| Compound | Space group | System | Functional | Remark | Result |
|---|---|---|---|---|---|
| CrVO4-type AlPO$_{4}$ | - | Sn substitutional on P ($\mathrm{Sn_{P}}$), 1 out of 8 | PBEsol | - | total magnetization of the cell 1 μB; highest spin magnetic moment among all atomic sites 0.273 μB |
| FeYC | P4$_{2}$/mmc | Sr substitutional on Y ($\mathrm{Sr_{Y}}$), 1 out of 8 | PBEsol | doubtful | total magnetization of the cell 9.285 μB |
| face-centered cubic Ag | - | Gd at a substitutional site ($\mathrm{Gd_{Ag}}$), 1 out of 27 | r²SCAN | - | total magnetization of the cell 7.197 μB; highest spin magnetic moment among all atomic sites 6.850 μB |
| Al$_{4}$CuMo | P4/mmm | Cr substitutional on Mo ($\mathrm{Cr_{Mo}}$), 1 out of 4 | r²SCAN | doubtful | total magnetization of the cell 1.562 μB |
| CdTlSbBr$_{6}$ | P312 | neutral Br vacancy defect ($\mathrm{Vac_{Br}}$), supercell size: 27 atoms | PBEsol | - | total magnetization of the cell 1 μB; highest spin magnetic moment among all atomic sites 0.411 μB |
| AlIn$_{2}$P$_{3}$ | P2$_{1}$ | neutral In vacancy defect ($\mathrm{Vac_{In}}$) (site 1 of 2), supercell size: 24 atoms | LDA | doubtful | total magnetization of the cell 0.491 μB; highest spin magnetic moment among all atomic sites 0.101 μB |
| AlInSb$_{2}$ | P$\bar{4}$m2 | neutral In vacancy defect ($\mathrm{Vac_{In}}$), supercell size: 32 atoms | HSE06 | doubtful: the k-mesh, or the interpolation on it, may be too coarse | total magnetization of the cell 3 μB; highest spin magnetic moment among all atomic sites 0.318 μB |
| TeS | P1 | N substitutional on S ($\mathrm{N_{S}}$) (site 3 of 3), 1 out of 12 | LDA | doubtful | total magnetization of the cell 0.183 μB; highest spin magnetic moment among all atomic sites 0.043 μB |
| MnSe | Amm2 | As substitutional on Se ($\mathrm{As_{Se}}$) (5-fold site), 1 out of 12 | r²SCAN | - | total magnetization of the cell 1 μB; highest spin magnetic moment among all atomic sites 4.361 μB |
| beta-Y2Si2O7 | C2/m | Cr substituting for Si, 25% Cr | PBEsol | - | total magnetization of the cell 2 μB; highest spin magnetic moment among all atomic sites 1.515 μB |
| AgCsTeS$_{3}$ | P2$_{1}$/c | Mg substitutional on Ag ($\mathrm{Mg_{Ag}}$), 1 out of 4 | r²SCAN | doubtful | total magnetization of the cell 1 μB |
| Al$_{2}$SrTe$_{4}$ | I422 | neutral Al vacancy defect ($\mathrm{Vac_{Al}}$), supercell size: 28 atoms | vdW-DF-C09 | - | total magnetization of the cell 0.926 μB; highest spin magnetic moment among all atomic sites 0.307 μB |